When RbCoCl₃ (rubidium cobalt trichloride) (Pm3̄m) is calculated with r²SCAN+U+rVV10, the density is 3.55 g/cm³ and the energy above competing phases is 14 meV/atom.
When GdScPt₂ (Pnma) is calculated with r²SCAN, the density is 11.87 g/cm³, the energy above competing phases is 84 meV/atom, the cohesive energy is 6.07 eV/atom and the states at Fermi level is 0.54 per eV per atom.
We ran r²SCAN+rVV10 on B31 nickel monosilicide and found that its density is 6.10 g/cm³, its energy above competing phases is -28 meV/atom, its cohesive energy is 5.35 eV/atom and its states at Fermi level is 0.25 per eV per atom. In the lab, NiSi (Pnma) shows a density of 5.99 g/cm³.
We ran vdW-DF3-opt2 on CsPtO₃ (P6₃/mmc) and found that its density is 6.75 g/cm³, its energy above competing phases is -33 meV/atom and its states at Fermi level is 0.48 per eV per atom.
We ran r²SCAN+rVV10 on Cs₂Fe₅O₉ (P3̄m1) and found that its density is 5.22 g/cm³, its cohesive energy is 4.95 eV/atom and its states at Fermi level is 0.20 per eV per atom.
We ran r²SCAN on CoB₂ (cobalt diboride) (Pnma) and found that its density is 6.18 g/cm³, its energy above competing phases is 147 meV/atom, its cohesive energy is 5.75 eV/atom and its states at Fermi level is 0.32 per eV per atom.
When ZnNi₃O₄ (I4/mmm) is calculated with r²SCAN, the density is 6.81 g/cm³ and the cohesive energy is 4.56 eV/atom.
We ran r²SCAN on MgMn₂Rh₃O₈ (R3̄m) and found that its density is 6.09 g/cm³, its energy above competing phases is 62 meV/atom, its cohesive energy is 4.94 eV/atom and its states at Fermi level is 0.25 per eV per atom.
When Re₃BC (P3̄m1) is calculated with r²SCAN, the density is 17.40 g/cm³, the energy above competing phases is -4 meV/atom, the cohesive energy is 7.49 eV/atom and the states at Fermi level is 0.23 per eV per atom.
We ran r²SCAN on CsRu(PO₄)₂ (P3̄) and found that its density is 3.77 g/cm³ and its cohesive energy is 5.04 eV/atom.
We ran r²SCAN on Y₆Fe₁₆Co₇ (Fm3̄m) and found that its density is 7.08 g/cm³, its energy above competing phases is 23 meV/atom, its cohesive energy is 4.67 eV/atom and its states at Fermi level is 0.56 per eV per atom.
We ran r²SCAN on kiddcreekite (Cu₆SnWS₈) and found that its density is 4.66 g/cm³, its energy above competing phases is 136 meV/atom and its cohesive energy is 3.99 eV/atom. As measured, it has a density of 4.88 g/cm³ (kiddcreekite).